First-principles data

We ran DFT (r2SCAN) on Cu replacing Co (Cu_{Co}) in SrCo3Ge2 in P6/mmm (1 of 18 replaced) and found that its electronic DOS in a window of about ±0.4 eV centered on the Fermi energy is 0.670 states/eV per atom.

We ran DFT (PBEsol) on C replacing N (C_{N}) (site 3 of 3) in HfTa5N6 in P-3m1 (1 of 24 replaced) and found that its electronic DOS in a window of about ±0.4 eV centered on the Fermi energy is 0.312 states/eV per atom.

We ran r2SCAN+SOC on Cu2ZnAlSe4 in I-42m and found that its electronic DOS in a window of about ±0.4 eV centered on the Fermi energy is 0.502 states/eV per atom.

When Hf2As in P31m is calculated with DFT (r2SCAN), the electronic DOS in a window of about ±0.4 eV centered on the Fermi energy is 0.689 states/eV per atom.

We ran hybrid DFT (HSE06) on neutral N in an interstitial position (N_{i}) in ordered HfPdCuIn0.5Ga0.5 in P-4m2 (32-atom simulation cell) and found that its electronic DOS in a window of about ±0.4 eV centered on the Fermi energy is 0.249 states/eV per atom.

We ran r2SCAN+D3(BJ)-ATM on Ta substituting for Zr (next to 1 B and 5 N) in Zr5BN4 in I4/m (1 in 15) and found that its electronic DOS in a window of about ±0.4 eV centered on the Fermi energy is 0.281 states/eV per atom.

When Zn replacing Co (Zn_{Co}) (site 1 of 2) in Sc5Co4Ni in P4/mmm (1 of 16 replaced) is calculated with DFT (r2SCAN), the electronic DOS in a window of about ±0.4 eV centered on the Fermi energy is 0.440 states/eV per atom, the spin polarization near the Fermi level is 16.36 %, the total spin moment per cell is 6.526 μ_B and the largest local spin magnetic moment μ_spin is 1.312 μ_B.

We ran DFT (LDA) on KTi3O6 in P21/m and found that its electronic DOS in a window of about ±0.4 eV centered on the Fermi energy is 0.591 states/eV per atom, its spin polarization near the Fermi level is 10.09 % and its largest local spin magnetic moment μ_spin is 0.220 μ_B.

When Co replacing Ni (Co_{Ni}) (site 1 of 3) in Pd2Ni5 in R-3m (x_Co = 5%) is calculated with DFT (PBEsol), the electronic DOS in a window of about ±0.4 eV centered on the Fermi energy is 1.439 states/eV per atom, the spin polarization near the Fermi level is -65.99 %, the total spin moment per cell is 17 μ_B and the largest local spin magnetic moment μ_spin is 1.931 μ_B.

When a neutral Fe vacancy (14-fold site) in ZrFe3Ge2 in P63/mmc (36-atom cell) is calculated with DFT (PBEsol), the electronic DOS in a window of about ±0.4 eV centered on the Fermi energy is 0.731 states/eV per atom, the spin polarization near the Fermi level is -23.68 % and the largest local spin magnetic moment μ_spin is 2.558 μ_B.

We ran BLYP on Au3Cu8 in C2/m and found that its electronic DOS in a window of about ±0.4 eV centered on the Fermi energy is 0.281 states/eV per atom.

When Br replacing Te (Br_{Te}) in Zr6VTe2 in P-62m (x_Br = 25%) is calculated with WC, the electronic DOS in a window of about ±0.4 eV centered on the Fermi energy is 0.960 states/eV per atom.

When a neutral Ni vacancy (next to 2 Ni and 6 Sn) in Ni3Sn4 in R-3m (28-atom cell) is calculated with hybrid DFT (HSE06), the electronic DOS in a window of about ±0.4 eV centered on the Fermi energy is 0.311 states/eV per atom.

When YAu3Ga2 in C2/m is calculated with DFT (r2SCAN), the electronic DOS in a window of about ±0.4 eV centered on the Fermi energy is 0.326 states/eV per atom.

When a neutral Ce vacancy (V_{Ce}) in CeNi2Al3 in P6/mmm (36-atom simulation cell) is calculated with DFT (r2SCAN), the electronic DOS in a window of about ±0.4 eV centered on the Fermi energy is 1.261 states/eV per atom.

When N substituting for C (next to 6 Nb) in TiNbCAs in P-3m1 (1 in 8) is calculated with HISS, the electronic DOS in a window of about ±0.4 eV centered on the Fermi energy is 0.222 states/eV per atom.